| formula | space group | case | method | remark | result |
|---|---|---|---|---|---|
| wurtzite AlN | P63mc | Br on N's site, charge +2 | DFT (PBEsol) | - | Br–Al interatomic distance (3 closest Al neighbours) 2.34 angstrom; stretching force constant between bromine and each of its 3 nearest aluminum atoms 7.2 eV/Å²; distance between Br and its 4th closest Al neighbour 2.49 angstrom; spring constant along the line from bromine to the 4th closest aluminum atom 3.2 eV/Å² |
| gaseous BCl3(NMe3) | - | name: trichloro(trimethylamine)boron | ωB97M-V//ωB97X-D3(BJ) | not checked against measurements; the ion is at best metastable | negative-ion vertical detachment energy (ion made up of loosely held fragments) 1.76 eV |
| Mo(110), with half a layer of O in threefold hollows (2×1) | - | F atom (in F5W; bonded to W; one of 3 alike) of the adsorbed product of the step WF6 → WF5* + F*, coverage 0.89 per nm² | RPBE ΔSCF on r2SCAN+rVV10 geometries | not checked against measurements; the product may have lower forms | chemical shift of the fluorine 1s binding energy relative to fluorine bonded to tungsten in WF₆ vapour, corrected by adding the work function of the adsorbate-free surface -4.08 eV |
| gas-phase reaction Cu(MeCp) → Cu + MeCp | - | - | a collision-limit estimate on ωB97M-V//PBE0-D3(BJ) | not checked against measurements | log10 of an upper bound on the high-pressure rate constant in s⁻¹ at 200 °C -7.2; log10 of an upper bound on the high-pressure rate constant in s⁻¹ at 300 °C -3.1; log10 of an upper bound on the high-pressure rate constant in s⁻¹ at 400 °C -0.1 |
| initially bare Al(110), after adsorbing 13.3 H per nm² | - | 0.90 nm² cell | RPBE//r2SCAN+rVV10 | a rebuilt layer, which a real surface needn't reach; r2SCAN+rVV10 missed its lab check on level shifts | work function Φ 4.41 eV; modification-induced work function change, ΔΦ 0.38 eV |
| α-Al₂O₃ | - | Cr_Al center, charge 0, spin 3/2, about C3 symmetry, nucleus: Al with 6 O at 1.85 to 1.97 Å, 3.49 Å from the atom with the most spin, mean of 3 alike | r2SCAN on HSE06 geometries | the isotropic part lacks core polarization | isotropic hyperfine parameter a for ²⁷Al 1.88 MHz; axial hyperfine coupling constant b of ²⁷Al with A∥ = a + 2b 0.56 MHz |
| CoSi₂(001)/t-HfO₂(100)/CoSi₂(001) capacitor (P42/nmc film, Si-terminated electrodes) under short-circuit boundary conditions | - | 8 cation planes thick, clamped to the polar phase's lattice, pseudocubic indices, fourfold axis in the plane along the polar phase's long axis, fluorite-type CoSi2 strained to fit the film, abrupt single-domain model | PBEsol with a finer k-mesh on r2SCAN+rVV10 geometries | the same calculation in HSE06 missed its lab check; the electrode is strained by up to 5.6%; the film's middle turned polar | electron barrier height averaged over both interfaces 1.66 eV; mean Schottky barrier for holes at the two interfaces 2.68 eV |
| F⁻-induced Ge–O bond scission in the GeO₂ model cluster GeF₃-OGe(OH)₃ in water | - | extra explicit waters: 3, etchant: 1 M, mechanism: associative | ωB97M-V/SMD//B3LYP-D4 | this method missed its lab check; no saddle was found, so a constrained structure stands in for it | electronic energy of TS1 (Ge–F bond formation) relative to the isolated reactants -61.2 kJ/mol |